DFT results

Hg3Li (P63/mmc) (r2SCAN structure) was studied in DFT-PBEsol, where its ρλ along the a axis at constant λ equals 14.8 ×10⁻¹⁶ Ω m², its resistivity–mean free path product for transport along c, constant-λ approximation equals 10.3 ×10⁻¹⁶ Ω m² and its product of bulk resistivity and electron mean free path ρ_0λ (constant λ, conductivity averaged over directions) equals 12.9 ×10⁻¹⁶ Ω m².

Within r2SCAN+SOC, ordered Mg0.5Hg0.5 (Pm-3m) (r2SCAN structure) is found to have a product of bulk resistivity and electron mean free path, ρ₀λ, for constant mean free path of 8.84 ×10⁻¹⁶ Ω m².

Within r2SCAN+SOC, Pd2Zr (I4/mmm) (r2SCAN structure) (remark: the lattice has imaginary phonons at 295 K in one or more functionals) is found to have a ρλ along the a axis at constant λ of 10.4 ×10⁻¹⁶ Ω m², a resistivity–mean free path product for transport along c, constant-λ approximation of 22.5 ×10⁻¹⁶ Ω m² and a product of bulk resistivity and electron mean free path ρ_0λ (constant λ, conductivity averaged over directions) of 12.7 ×10⁻¹⁶ Ω m².

Within DFT-PBEsol, AuNaGe (Imm2) (r2SCAN structure, axes a < b < c) is found to have a ρλ along the a axis at constant λ of 13.0 ×10⁻¹⁶ Ω m², a ρ₀λ product along b (constant mean free path approximation) of 34.9 ×10⁻¹⁶ Ω m², a resistivity–mean free path product for transport along c, constant-λ approximation of 19.2 ×10⁻¹⁶ Ω m² and a product of bulk resistivity and electron mean free path ρ_0λ (constant λ, conductivity averaged over directions) of 19.0 ×10⁻¹⁶ Ω m².